Computed values

B2GP-PLYP-D3(BJ)//ωB97X-D3(BJ) run on gas-phase dissociative ionization e⁻ + Si(NEt2)(OMe)2 → Si(NEt2)(OMe)⁺ + OCH3 + 2 e⁻ (remark: not checked against measurements) finished: E_th (thermochemical, 0 K) = 10.52 eV
LAK on r2SCAN geometries run on a-InGaZnO (In:Ga:Zn = 3:1:1), Zn atom (bonded to 4 O at 1.89 to 2.17 Å), defect-free, quenched sample 3 (remark: such values missed their lab check; a learned potential made the glass) finished: ⁶⁷Zn quadrupolar coupling constant C_Q = 33.1 MHz
one-shot HSE06 on r2SCAN+rVV10 orbitals and geometries run on slab model of the monoclinic Hf0.5Zr0.5O2 (-111) surface (P21/c, free-standing, 5 cation layers), Hf and Zr in alternate planes, with 1 × (O replaced by 2 Cl) on each face per 44 Å² cell (remark: not checked against measurements) finished: surface formation energy (mean of both faces, relative to the crystal and free HCl and H2O at 0 K) = 0.41 J m⁻², relative energy (references: monoclinic P21/c bulk, free HCl and free H2O, 0 K) = 113.7 meV per cation, reaction energy relative to the bare film per O replaced by 2 Cl, consuming HCl and releasing H2O (negative if favorable) = -1.833 eV, ΔIP vs. bare film (bulk VBM reference, mean of both surfaces) = 0.84 eV
r2SCAN meta-GGA run on interstitial O in amorphous In-Zn oxide (In:Zn = 1:1), Fermi level at the conduction band minimum, against ½O2 (remark: a learned potential made the glass; not checked against measurements, and a related check on crystals missed) finished: σ(E_f) over sites, q = 0 = 0.19 eV, σ(E_f) over sites, q = -2 = 0.25 eV
PBEsol ΔSCF on r2SCAN geometries run on zinc-blende GaAs (F-43m), vacancy of Ga, charge -3, atom: As with 3 Ga at 2.42 Å, 2.2 Å from the defect (remark: such values missed their lab check; one k-point can split like atoms by about 0.3 eV) finished: binding-energy shift of the As 3d photoemission peak from its position in the defect-free material = -1.19 eV
HSE06 on r2SCAN geometries run on amorphous gallium zinc oxide with an atomic Ga:Zn ratio of 1:2, Zn atom (neighbours O at 1.90, 1.92 and 2.11 Å; nearest metal Zn at 2.74 Å; 1.64 Å from the defect) with the most spin in its sphere at an O vacancy (charge +1; the missing O was bonded to 1 Ga and 3 Zn; nearest metals Zn at 1.6 Å, Zn at 1.9 Å, Zn at 2.2 Å, Ga at 3.2 Å and Zn at 3.2 Å) (remark: a learned potential made the glass; this form is never the stable one in HSE06) finished: spin-up minus spin-down s-electron count in the atomic PAW sphere = 0.058 electrons, α minus β p-electron population in the atom's PAW sphere = 0.054 electrons, local d spin magnetization in the PAW sphere = 0.008 electrons
LAK + Boltzmann transport with a constant mean free path run on Hf2Ga3 (Fdd2), r2SCAN structure, axes c < a < b (remark: not checked against measurements) finished: [ρ(B) − ρ(0)]/ρ(0) (orbital, B ⊥ J, mean of three axes, Bλ = 100 T nm) = 1.4 %, [ρ(B) − ρ(0)]/ρ(0) (orbital, B ⊥ J, mean of three axes, Bλ = 1000 T nm) = 37 %, orbital magnetoresistance with field parallel to current (average of three axes, B times mean free path = 100 T nm) = 0.51 %, orbital magnetoresistance with field parallel to current (average of three axes, B times mean free path = 1000 T nm) = 14 %
rev-vdW-DF2 run on CH3N(C)CH3 adsorbed on Ru(0001) finished: Bader charge on the adsorbate (net) = -0.35 e, adsorption-induced work function change at a coverage of one adsorbate per 1.02 nm² = -1.01 eV, ω_max of the adsorbate (harmonic) = 3024 cm⁻¹
RPBE//rev-vdW-DF2 run on reaction W((CH3)3CN)2(N(CH3)2)* → W((CH3)3CN)(N(CH3)2)* + (CH3)3CN* on Si-terminated tetragonal WSi2(112) finished: forward barrier E_a,fwd, referenced to the adsorbed reactant = 0.96 eV
rev-vdW-DF2 run on Al(C2H5)I2 adsorbed on an aluminum-terminated γ-TiAl(110) slab (remark: some starts fell apart, so it may be short-lived) finished: shortest Al–Ti bond length between adsorbate and surface = 2.78 Å, shortest Al-Al bond length at the adsorbate/surface interface = 2.93 Å, shortest I–Al bond length between adsorbate and surface = 2.71 Å, d_Al–C of the adsorbed species = 2.00 Å, d(C–C) in the adsorbate = 1.53 Å, longest aluminum-iodine bond length in the adsorbate = 2.93 Å
optB88-vdW on rev-vdW-DF2 geometries run on bare Mo(110), ordered monolayer of the phosphonic acid C11H25O4P (R-PO(OH)2 → RPO3H* + ½ H2, R = 11-hydroxyundecyl), 4.77 molecules per nm², 1 per cell (remark: this kind of calculation missed its lab check; such changes were mostly too negative; noisy by about 0.05 eV) finished: ΔWF upon coating = -2.29 eV
HSE06 on r2SCAN geometries run on amorphous SiO2 with one added In atom, charge 0, mean over cells' lowest sites (remark: not checked against measurements; a learned potential made the glass) finished: solution energy relative to an isolated In atom = 0.01 eV
r2SCAN meta-GGA run on a-InGaZnO (In:Ga:Zn = 4:2:3), In atom (bonded to 5 O; 3.01 Å from the defect) at interstitial H (charge +1; as a hydroxyl; nearest metals Zn at 2.5 Å, Zn at 2.5 Å, In at 2.5 Å, Ga at 2.8 Å and Ga at 2.8 Å) (remark: not checked against measurements; a learned potential made the glass; without the cell's charged background, about 0.2 eV higher per unit of positive charge; with the core hole its sign may differ) finished: initial-state indium 1s core-electron binding energy minus its mean value in the film without defects = 0.73 eV, ΔE_B(In 1s, initial state) with respect to the same site in the defect-free cell = 0.16 eV
CCSD(T)//ωB97X-D3(BJ) run on gas-phase dissociative ionization e⁻ + CoMe → Co + CH3⁺ + 2 e⁻ (remark: not checked against measurements; spin-contaminated) finished: E_th (thermochemical, 0 K) = 12.36 eV
ωB97X-D3(BJ) run on gaseous Se(tBu)Cl⁻, doublet, anion of: (tert-butyl)chloroselenium finished: Se–C interatomic distance (central atom to ligand) = 1.968 Å, R_Se–Cl = 2.848 Å, C–Se–Cl angle = 91 degrees
r2SCAN meta-GGA run on CoSi2 (Fm-3m), fluorite-type structure, in tension along [100], other stresses relaxed (remark: run without spin, though a magnetic state lies lower at the highest stress; past the first instability in r2SCAN) finished: transverse strain along [010] at 45% tensile strain = -9.2 %, transverse strain along [010] at 47.5% tensile strain = -9.4 %, transverse strain along [010] at 50% tensile strain = -9.6 %, transverse strain along [010] at 52.5% tensile strain = -9.7 %, transverse strain along [010] at 55% tensile strain = -9.9 %, transverse strain along [010] at 57.5% tensile strain = -10.0 %
transition-state theory on r2SCAN+rVV10 with rev-vdW-DF2's prefactor run on a single Ir adatom on bare tetragonal W2N(001), of the β-Mo2N type (remark: this method missed its lab check on barriers; the adatom is metastable, as it's lower once it enters or rearranges the surface; the slab's magnetism may be an artefact; the surface is metastable, as it has a lower form) finished: hopping rate per path in the easiest direction at 25 °C = 2.5e-13 s⁻¹, hopping rate per path in the easiest direction at 100 °C = 2.3e-08 s⁻¹, hopping rate per path in the easiest direction at 250 °C = 0.011 s⁻¹, hopping rate per path in the easiest direction at 400 °C = 15 s⁻¹
r2SCAN+rVV10 run on BPSG with an atomic ratio B:P:Si = 3:2:14 (modeled as Si28B6P4O75), reaction P-O + NH3 → P-NH2 + H-O of one molecule with one P-O bond, at one 1.56 Å bond picked as typical, with the attacked P bonded to 4 O, and the leaving O to 1 P and 1 Si at an angle of 151° to the bond, in the product (remark: the glass is a bond-switching model) finished: interatomic distance from the attacked P center to the leaving-group O = 3.20 Å, P(attacked)–N(molecule) distance = 1.62 Å, distance between the N of the molecule and the transferred H = 2.65 Å, O(leaving)–H(transferred) distance = 0.99 Å
ωB97M-V/SMD//B3LYP-D4 with no outer waters run on [Cu(C3H10N2)(H2O)]⁺ cation in water, distorted trigonal planar, singlet, ligand bound by 2 amine N; ligand, in any protonation state: 1,3-diaminopropane finished: WBI(Cu–N_amine) = 0.17, Wiberg bond order between Cu and coordinated water = 0.14
r2SCAN with semicore states run on amorphous gallium zinc oxide with an atomic Ga:Zn ratio of 1:5, O atom (bonded to 1 Ga and 3 Zn at 1.92 to 2.08 Å), defect-free, quenched sample 1 (remark: such values missed their lab check; a learned potential made the glass) finished: ¹⁷O quadrupolar coupling constant C_Q = 2.07 MHz
DLPNO-CCSD(T)/CBS//B3LYP-D4 plus ωB97M-V/SMD solvation run on Al–N bond cleavage in Al(OH)2(H2O)-NHAl(OH)2(H2O) (a cluster model of AlN) by OH⁻ in aqueous solution, 3 further explicit waters, etchant at 1 mol/L, hydrolysis (remark: this method missed its lab check; the change with temperature is unreliable; the metal has fewer neighbors than in many solids, so may react far more easily than its film; the metal may hold too few waters; ωB97M-V's barriers on metals are below measured ones; forms with a further bridge, which can be much lower, were left out) finished: base-10 logarithm of the per-bond Eyring rate in s⁻¹ at 80 °C and an etchant concentration of 1 mol L⁻¹ = 4.8
r2SCAN+rVV10 run on m-phase HfO2 (P21/c), Sn dopant at 3.12% of cation sites, non-charge-compensated O vacancies at 1.56% of O sites, stress-free, one quasi-random Hf31SnO63 cell (remark: not checked against measurements) finished: relative energy with respect to the ferroelectric Pca2_1 phase = -32.1 meV per formula unit
optB86b-vdW run on a parallel bilayer of GaSe in AbbA BccB stacking, sites lettered from the bottom, anions in capitals (remark: not checked against measurements) finished: valence-band maximum (VBM) vs. vacuum above the slab = -5.650 eV, conduction-band minimum (CBM) measured from the upper-surface vacuum level = -4.192 eV
rev-vdW-DF2 run on amorphous SiO2 surface model (OH coverage = 4.1 nm⁻²), band of the O-H stretch of hydrogen-bonded OH bonded to Si (the 2nd highest in wavenumber of 3 such; one mode per cell) at the reacting site before the step O-H* + O-SiMe2(NMe2)* → (O)2SiMe2* + HNMe2 (earlier: SiMe2(NMe2)2 binds at O-H and loses NMe2 as HNMe2), 1.5 nm² cell (remark: such values missed their lab check in r2SCAN+rVV10; one small patch, and a learned potential made the glass) finished: harmonic frequency ω = 3303 cm⁻¹
transition-state theory with Eckart tunneling on PW6B95-D3(BJ)//ωB97X-D3(BJ) run on gas-phase reaction SiH(CH3)3 + HCOOH → SiH(CH3)2(OCHO) + CH4 (remark: the same calculation in ωB97M-V missed its lab check on rates) finished: log10 k_HPL at 100 °C (k in cm³/molecule/s) = -36.5, log10 k_HPL at 200 °C (k in cm³/molecule/s) = -32.0, log10 k_HPL at 300 °C (k in cm³/molecule/s) = -29.0, log10 k_HPL at 400 °C (k in cm³/molecule/s) = -26.8
HSE06 on r2SCAN geometries run on a-InGaZnO (In:Ga:Zn = 1:1:2), O atom (bonded to 1 Ga and 3 Zn; 3.35 Å from the defect) at an O vacancy holding one H (charge +1; as H on metal; the missing O was bonded to 1 In and 2 Zn; nearest metals Zn at 1.8 Å, In at 2.0 Å, Zn at 2.8 Å, Zn at 2.9 Å and Zn at 3.0 Å) (remark: such values missed their lab check; a learned potential made the glass) finished: ¹⁷O quadrupolar coupling constant C_Q = 3.19 MHz
r2SCAN+rVV10 run on amorphous SiN:H containing 20 at.% hydrogen (modeled as Si44N62H26), one triplet O2 molecule, at one cell's lowest site, centred 2.2 Å from the nearest atom of the undisturbed glass, closest contact O to H 2.39 Å, at rest (remark: the glass is a bond-switching model; the search can miss sites where the gas takes an electron or reacts) finished: overall charge on the molecule by Bader partitioning = -0.08 e, retained fraction of the free molecule's spin moment, m/m_free = 0.97, bond length r of the molecule = 1.227 Å, max. glass-atom displacement = 0.20 Å, glass strain energy = 0.05 eV
LAK + Boltzmann transport with a constant mean free path run on Mo2As3 (C2/m), r2SCAN structure, axes b < c < a (remark: the same calculation in r2SCAN missed its lab check; a component's sign depends on the scattering that is assumed; so anisotropic that a polycrystal's value can lie far from the mean) finished: orientation-averaged normal Hall coefficient at 295 K (low field, negative for n-type conduction) = 6.32 ×10⁻¹⁰ m³/C
harmonic transition-state theory on RPBE//rev-vdW-DF2 run on the reaction CH3I* → CH3* + I* on Si-terminated NiSi2(111) finished: log₁₀(k_−1/s⁻¹), reverse step, per site with θ = 1 for each reacting adsorbate, T = 300 °C = -9.4, log10 of the probability of reaction per surface impingement from the gas at 300 °C = -10.8
r2SCAN+rVV10 run on Zr-doped rutile TiO2 (1 Zr replacing Ti in 8 formula units), (001) film at -2% biaxial strain, space group C2/m (remark: not checked against measurements) finished: average Ti bond length = 1.944 Å, shortest Ti bond length = 1.880 Å, effective co-ordination number of titanium = 5.9, Δr_max(Ti) from the ideal site = 0.11 Å, average Zr bond length = 2.057 Å, shortest Zr bond length = 2.022 Å
r2SCAN+rVV10 run on slab model of the orthorhombic Pca21 HfO2 (101) surface (free-standing, 8 cation layers), polar axis c, bare (remark: not checked against measurements; it may have no barrier to the lower form; only metastable) finished: separation of cation layers 7 and 8 (layer 1 at the face with positive polarization charge) = 1.599 Å
transition-state theory on ωB97M-V//r2SCAN+rVV10 run on hydroxylated (0001) surface of α-Al2O3 with a bridging OH density of 15.3 nm⁻², reaction O-H* + (O)2MoF4* → (O)3MoF3* + HF (later ligand exchange; following O-H* + MoF6 → O-MoF5* + HF and then O-H* + O-MoF5* → (O)2MoF4* + HF; the grafted Mo is bonded to two O and one OH of the surface), 1.37 nm² cell (remark: r2SCAN+rVV10 missed its lab check on barriers; the products lie above the transition state) finished: log10 of k in 1/s for the activated step at a temperature of 100 °C = 2.1, log10 of k in 1/s for the activated step at a temperature of 200 °C = 4.4, log10 of k in 1/s for the activated step at a temperature of 300 °C = 5.9, log10 of k in 1/s for the activated step at a temperature of 400 °C = 7.0